Calculated properties

aqueous-phase Si–O bond scission in the SiO₂ cluster model Si(OSiH₃)F₂-OSiH₃ by HO₂⁻ without O–O cleavage in the anion, 3 extra explicit H2O, [etchant] = 1 M, associative pathway / ωB97M-V/SMD//B3LYP-D4 (remark: this method missed its lab check) / Gibbs free energy of activation ΔG‡ at 25 °C for the greatest climb from the reactants or any previously reached minimum (whether or not on the path): 70.8 kJ mol⁻¹ / per-bond log10 TST rate (rate in s⁻¹) for 1 M etchant at T = 25 °C: 0.4
2H-WS2 (P63/mmc) with Nb on 3.12% of the W sites (5.7×10²⁰ cm⁻³), bulk layered crystal, periodic array of neutral dopants, at the undoped r2SCAN+rVV10 lattice, no spin-orbit coupling / TASK on r2SCAN+rVV10 geometries (remark: not checked against measurements) / band velocity at the Fermi surface normalized to the undoped band's (corrected for the dopant array's band folding): 0.99 / Fermi-surface spectral weight of the unfolded band: 85 % / Nb contribution to the band at the Fermi level: 5.8 % / projection of the pristine host band onto the atom the dopant replaces, at the Fermi surface: 2.1 %
amorphous HfO₂ surface with an OH density of 6.7 nm⁻², reaction O-H* + Hf(NMe2)4 → O-Hf(NMe2)3* + HNMe2 (Hf(NMe2)4 = tetrakis(dimethylamido)hafnium) at a full inhibitor layer of methanesulfonic acid (bound by MeSO3H + OH* → CH3SO3* + H2O; 4.2 per nm²), simulation cell cross-section 1.19 nm² / r2SCAN+rVV10 (remark: not checked against measurements; a surface atom is drawn up, over an unknown barrier; from a constrained structure, not a true saddle; one patch of a glass that a learned potential made; the top may be a constrained point on the way into the layer) / transition-state energy relative to the separated reactants: 0.36 eV / transition-state destabilization by the inhibitor (positive if raised), inhibited minus uninhibited surface at their respective best sites: 2.41 eV
amorphous In-Ga-Zn oxide (In:Ga:Zn = 1:1:2), O atom (bonded to 3 In at 2.06 to 2.13 Å), defect-free, quenched sample 1 / r2SCAN (remark: such values missed their lab check; a learned potential made the glass) / ¹⁷O quadrupolar coupling constant C_Q: 4.24 MHz / EFG asymmetry parameter η: 0.56
the gas-phase dissociative ionization e⁻ + Hf(NH2) → Hf + NH2⁺ + 2 e⁻ / CCSD(T)//ωB97X-D3(BJ) (remark: not checked against measurements; an atom's spin-orbit lowering may be too small) / thermochemical threshold at 0 K: 15.58 eV
Rh–W pair (neutral atoms, isolated), pair energy minus the sum of the isolated-atom energies, lowest state found / scalar-relativistic CCSD(T) (remark: not checked against measurements) / pair potential V(r) at r = 0.9 Å: 379.9 eV
amorphous Al2O3 on amorphous In3GaZn2O8, O vacancy (charge 0; 2.8 Å into the amorphous In3GaZn2O8 from the interface; nearest its centre are Zn at 1.5 Å, In at 2.2 Å and Zn at 2.4 Å) in a stack / PBEsol on HSE06 geometries (remark: atoms' shifts narrowly missed their lab check; one small model of the interface; includes a wider rearrangement of the stack) / defect-induced initial-state Zn 2p CLS of a single atom at 1.5 Å from the centre of the defect: 0.79 eV / defect-induced initial-state In 3d CLS of a single atom at 2.2 Å from the centre of the defect: -0.25 eV / defect-induced initial-state Zn 2p CLS of a single atom at 2.4 Å from the centre of the defect: -0.18 eV / defect-induced initial-state O 1s CLS of a single atom at 2.7 Å from the centre of the defect: 0.12 eV / defect-induced initial-state O 1s CLS of a single atom at 2.8 Å from the centre of the defect: -0.41 eV / defect-induced initial-state O 1s CLS of a single atom at 2.9 Å from the centre of the defect: 0.21 eV
diamond cubic Si (Fd-3m), Sn on Si's site next to interstitial H, net spin 1 μB at charge 0 and 0 μB at charge -1 / HISS (remark: one charge is never the lowest (negative U); this method missed its lab check) / acceptor ionization energy (1−/0): 0.78 eV / (1−/0) acceptor level below the conduction band: 0.64 eV
the gas-phase dissociative electron attachment e⁻ + SiF3(OtBu) → SiF2(OtBu)⁻ + F / ωB97M-V//ωB97X-D3(BJ) (remark: not checked against measurements) / thermochemical threshold at 0 K: 4.97 eV
gas-phase dissociative electron attachment e⁻ + GeH3(SMe) → GeH2(SMe)⁻ + H / ωB97M-V//ωB97X-D3(BJ) (remark: not checked against measurements) / thermochemical threshold at 0 K: 1.39 eV
loss of one O atom from adsorbed RuO₂ to the Ru(0001) surface, leaving RuO* and O*, at an oxygen precoverage of 3.9 atoms per nm², cell cross-section 1.02 nm^2 / RPBE//rev-vdW-DF2 (remark: the layer rearranges into a higher form than its reference, and a lower one may exist; the clean surface was searched harder than the layer) / change in apparent activation energy relative to the clean surface, both measured from the gas phase: 0.96 eV
wurtzite-type Al₀.₆₇Sc₀.₃₃N containing Si at 12.5% of cation sites and charge-balancing cation vacancies at 4.17% of cation sites, 0 GPa, one Al₂₄Sc₁₆Si₆N₄₈ quasirandom supercell, lowest of the unconstrained ferroelectric switching paths found, 48 formula units / HSE06 on r2SCAN+rVV10 geometries / computed band-gap energy (at the transition state): 3.60 eV
fragmentation of adsorbed CH₂CO into CH₂ and CO adspecies on Si-terminated CoSi₂(111) / r2SCAN+rVV10//rev-vdW-DF2 (remark: the same calculation in rev-vdW-DF2 missed its lab check) / ETS − EIS, with the adsorbed reactant as initial state: 1.14 eV / apparent activation energy relative to the gas-phase reactant: -0.88 eV
amorphous In-Ga-Zn oxide (In:Ga:Zn = 3:2:1), Ga atom (bonded to 4 O at 1.81 to 1.90 Å), defect-free, quenched sample 2 / HSE06 on r2SCAN geometries (remark: such values missed their lab check; a learned potential made the glass) / ⁷¹Ga quadrupole coupling constant (C_Q): 18.5 MHz
an intermediate of the gas-phase ligand exchange Ni(EtCp)2 + AlH3 → NiH(EtCp) + AlH2(EtCp), triplet, with both the old and the new bonds / r2SCAN-D4//ωB97X-D3(BJ) (remark: not checked against measurements) / relative enthalpy at 298 K (vs. separated reactants): -79.5 kJ mol⁻¹
a free-standing (001) film of 6 cation layers cut from monoclinic (P21/c) Hf0.5Zr0.5O2, Hf and Zr in alternate planes, with 1 × (O replaced by NH) on each face per 27 Å² cell / HSE06 on r2SCAN+rVV10 geometries (remark: not checked against measurements) / specific surface energy (mean of both faces, relative to the crystal and free NH3 and H2O at 0 K): 2.17 J m⁻² / formation energy relative to bulk monoclinic P21/c and gas-phase NH₃ and H₂O at 0 K: 601.7 meV per cation / parent-crystal ΔE vs. bulk monoclinic (P21/c): 0.1 meV per cation / ΔE per O → NH substitution vs. the bare slab (NH₃ in, H₂O out, negative if favorable): 1.051 eV
a-InGaZnO (In:Ga:Zn = 5:1:3), O atom (bonded to 3 In at 2.04 to 2.14 Å), quenched, defect-free, sample ID 4 / r2SCAN (remark: such values missed their lab check; a learned potential made the glass; the sign means little, as η is near 1) / ¹⁷O quadrupolar coupling constant C_Q: 4.23 MHz / EFG asymmetry parameter η: 0.91
amorphous In-Zn-O with In:Zn = 1:2, In atom (bonded to 6 O; 3.87 Å from the defect) at an O vacancy holding one H (charge +1; as H on metal; the missing O was bonded to 1 In and 3 Zn; nearest metals Zn at 1.6 Å, Zn at 2.3 Å, In at 2.3 Å, Zn at 2.9 Å and Zn at 3.6 Å) / HSE06 on r2SCAN geometries (remark: such values missed their lab check, which had only other elements; a learned potential made the glass; includes a lasting rearrangement of the glass) / ¹¹⁵In NQCC (C_Q): -163 MHz
β-Ga₂O₃ (space group C2/m) doped with 9.5×10²⁰ cm⁻³ Zr substituting for 2.5% of the Ga, dopants: neutral and periodic, site neighbors: 6 O, lattice: undoped r2SCAN, SOC: off / LAK on r2SCAN geometries (remark: the same calculation in HSE06 missed its lab check) / computed change in the gap between the host-like VBM and CBM on doping: 0.085 eV
Si₃N₄(0001) (β phase, NH₂: 6.0 nm⁻², NH: 6.0 nm⁻²), I atom (no bond to the surface; accepting 3 H bonds from N) of reacted HI (split into I (with no bond to the surface) and H (on N)), surface coverage 0.67 nm⁻² / HSE06 ΔSCF on r2SCAN+rVV10 geometries (remark: its lab check passed, but had no case like this; other products may be lower) / EB(I 3d5/2) (adsorbate-free surface E_vac = 0, calibrated to one experimental line): 621.76 eV
solid Al(iPr-amd)3, molecular crystal, space group R3, 1 formula unit per primitive cell, hypothetical packing copied from the In analogue, an ordered model of a disordered crystal / rev-vdW-DF2 (remark: this method missed its lab check on differences between like compounds; probably too high, as the crystal has no thermal expansion or disorder) / entropy change on sublimation at 298 K and 1 bar: 262 J/(mol K)
SiH₃F* → SiH₂F* + H* on Mo(110) / optB88-vdW//rev-vdW-DF2 (remark: not checked against measurements) / reaction energy with each species adsorbed separately: -0.35 eV
titanium-doped ZrO₂, monoclinic P21/c polymorph, 6.25% cation-site doping, epitaxially strained to the (111) plane of the polar phase at +1% biaxial strain, in its own lowest-energy orientation, single Zr₃₀Ti₂O₆₄ SQS / PBEsol (remark: not checked against measurements) / pseudocubic short-axis length: 4.918 Å / bpc (apc ≤ bpc ≤ cpc): 5.080 Å / longest pseudocubic axis: 5.292 Å
the gas-phase dissociation MoOCl(OMe) → MoCl(OMe) + O / r2SCAN-D4//ωB97X-D3(BJ) (remark: not checked against measurements) / bond strength (BDE, 0 K): 6.82 eV